Computed values

Compound; Case; Theory; Distance between Rh and its nearest neighbor S in the +1 charge state [Å]; Rh displacement from the ideal lattice site, charge state +1 [Å]; Distance between Rh and its nearest neighbor S in the 0 charge state [Å]; Rh displacement from the ideal lattice site, charge state 0 [Å]; Distance between Rh and its nearest neighbor S in the -1 charge state [Å]; Rh displacement from the ideal lattice site, charge state -1 [Å]
3R-MoS₂; substitutional Rh on the Mo site; hybrid DFT (HSE06); 2.31; 0.27; 2.26; 0.49; 2.26; 0.58